compound; system; method; remark; dopant-induced potential step at the SiO2/Si interface (positive when SiO2 bands rise relative to Si) [eV]
interfacial As_Si in the graded model of SiO2 on Si(001); 0.84×10¹⁴ cm⁻²; DFT-r2SCAN; "a nearly equal site gives another shift; includes band bending; an idealized interface; this method failed its lab check"; -0.45
P_Si at the rough SiO2/Si(001) interface; 1.69×10¹⁴ cm⁻²; DFT-r2SCAN; "another sort of site lies lower; a nearly equal site gives another shift; includes band bending; an idealized interface; this method failed its lab check"; -0.66